DFT results

Within MS-B86bl, Hf2TiSiO8 (P2/m) (at 6 GPa) (remark: doubtful) is found to have an electron band mass of 1.28 m₀. C2H8CdN2O4Te2 (P21/c) (at 8 GPa) was studied in LDA, where its electron band mass equals 1.12 m₀. Within r2SCAN, AlAuSe2 (I-42d) (using the AgAlSe2 cell parameters) is found to have an electron band mass of 0.09 m₀. Within optB88-vdW, TaRbCl6 (Cmme) (P = 2.5 GPa) (remark: doubtful) is found to have an electron band mass of 3.00 m₀. Within HSE06+D3(BJ), C4H10Se (P1) (using the C4H10S cell parameters) is found to have an electron band mass of 0.90 m₀. Within HISS, CI2Se4 (Pna2_1) is found to have an electron band mass of 0.50 m₀. Lu2InGaC2O2 (P3m1) was studied in WC, where its electron band mass equals 0.26 m₀. Within r2SCAN+D3(BJ), WS2 (P-6m2) (-0.75% (0001) biaxial strain) is found to have an electron band mass of 0.54 m₀. Within LDA, CrLiSe2 (R-3m) (remark: doubtful) is found to have an electron band mass of 0.81 m₀. MoPb3O6 (C2/m) was studied in HSE06, where its electron band mass equals 0.66 m₀. PbBrCl (Cmmm) (using the CaBrCl cell parameters) was studied in r2SCAN, where its electron band mass equals 0.29 m₀. MoLi3O3H3 (R3) was studied in TASK (remark: doubtful), where its electron band mass equals 4.05 m₀. α-CdUO4 (+1.5% (0001) biaxial strain) was studied in HSE06, where its electron band mass equals 3.22 m₀. ZnMg4SeTe4 (Cm) (+1.5% (001) biaxial strain) was studied in PBEsol+D4, where its electron band mass equals 0.15 m₀. CaGe2S3 (P-3m1) was studied in r2SCAN+SOC, where its electron band mass equals 0.26 m₀. AgLuS2 (I4_1md) was studied in SCAN, where its electron band mass equals 0.27 m₀. Within PBEsol, MnHfO4 (P2_1/c) (remark: doubtful) is found to have an electron band mass of 0.68 m₀. RhCs3F6 (R-3) was studied in optB88-vdW (remark: doubtful), where its electron band mass equals 2.34 m₀. triclinic Mo2Ag2O7 (-1% (100) biaxial strain) was studied in HSE06, where its electron band mass equals 3.52 m₀. Within rVV10, C6H7N3O3 (P2_1/c) (remark: doubtful) is found to have an electron band mass of 4.51 m₀. Within r2SCAN, NiCdO2 (Pmmm) is found to have an electron band mass of 0.22 m₀. Li4TeO5 (I4/m) was studied in PBEsol, where its electron band mass equals 0.68 m₀. C18H10Cl2Sb2 (P21/c) was studied in LDA, where its electron band mass equals 1.94 m₀. Within PBEsol+D3(BJ), Al2In4P3As3 (P3m1) is found to have an electron band mass of 0.05 m₀. Ti3HfO8 (Immm) was studied in BLYP, where its electron band mass equals 1.05 m₀. Zn2Cu4SiGeS8 (C2) was studied in r2SCAN, where its electron band mass equals 0.26 m₀. Within r2SCAN, Cd3Pb3SSe5 (P3m1) is found to have an electron band mass of 0.25 m₀. Within LDA, C4H12CdI2N4Se4 (Fdd2) is found to have an electron band mass of 6.33 m₀. Within rev-vdW-DF2, N (P63/mmc) (at 1.5 GPa) is found to have an electron band mass of 1.45 m₀. CdMnS2 (Cm) (+1% biaxial strain in the (100) plane, other dimensions held) was studied in SCAN, where its electron band mass equals 0.25 m₀. hexagonal BN (-1.5% (0001) biaxial strain) was studied in LDA, where its electron band mass equals 0.48 m₀. C9H5N (P-1) (+1.5% equibiaxial strain in (001), other strain components zero) was studied in r2SCAN+D3(BJ), where its electron band mass equals 2.19 m₀.